Calculated properties

crystal & symmetry & case & theory & remark & result \\
\hline
NbWMo$_{2}$ & F$\bar{4}$3m & - & PET-OMAD-S (machine-learned potential) & - & softest optical mode frequency at q = 0 (negative if unstable) 180.9 1/cm \\
Y$_{2}$ZrO$_{3}$ & I4/mmm & - & TPSS & doubtful & density of states within about 0.2 eV of the Fermi energy 0.325 states/eV per atom \\
TiTa$_{4}$NbC$_{6}$ & P3m1 & - & optB88-vdW & - & density of states within about 0.4 eV of the Fermi energy 0.322 states/eV per atom \\
YLuO$_{3}$ & Pnma & +4.5% (001) biaxial strain, out-of-plane dimension fixed & HISS & - & theoretical energy gap 6.40 eV \\
CuGeP2 & I-42d & - & TASK & - & density of states within about 0.2 eV of the Fermi energy 0.476 states/eV per atom \\
ordered SnS$_{0.2}$Te$_{0.8}$ & C2/m & - & SevenNet-l3i5 (machine-learned potential) & - & Voigt–Reuss–Hill shear modulus 21.52 GPa; E$_{VRH}$ 54.88 GPa; Poisson's ratio (Voigt–Reuss–Hill average) 0.275; longitudinal wave speed c$_{L}$ in a polycrystal 3.375 km s⁻¹; S-wave velocity of the polycrystalline material 1.879 km s⁻¹; elastic-constant Debye temperature T$_{D}$ 198.4 K \\
strontium yttrium oxide & Fd$\bar{3}$m & - & r2SCAN & - & CBM effective mass 0.46 m_0 \\
Ti$_{3}$CoIr$_{2}$Al$_{6}$ & Cmmm & 5 GPa & r2SCAN & - & a 4.038 Å; b-axis length 12.11 Å; lattice parameter c 6.901 Å; mass density 7.370 g/cm³; mean NN distance 2.566 Å; shortest Ir–neighbor distance in the first coordination shell 2.498 Å \\
ZnY2F8 & C2/m & - & LDA & - & cell volume per atom 12.4 Å³ per atom \\
SrAg$_{2}$PbCl$_{6}$ & R$\bar{3}$ & 1.5 GPa & PBEsol & without LO-TO splitting & highest Γ-point phonon frequency 239 1/cm \\
Ag$_{7}$Cu & Fmmm & - & EAM (force field) & - & Voigt–Reuss–Hill shear modulus 33.68 GPa; E$_{VRH}$ 91.87 GPa; Poisson's ratio (Voigt–Reuss–Hill average) 0.364; longitudinal wave speed c$_{L}$ in a polycrystal 3.914 km s⁻¹; S-wave velocity of the polycrystalline material 1.812 km s⁻¹; elastic-constant Debye temperature T$_{D}$ 238.4 K \\
ZrAu2Al & Fm-3m & - & HISS & - & density of states within about 0.2 eV of the Fermi energy 0.271 states/eV per atom; Fermi-surface average of v$_{F}$ 8.693 10⁵ m/s \\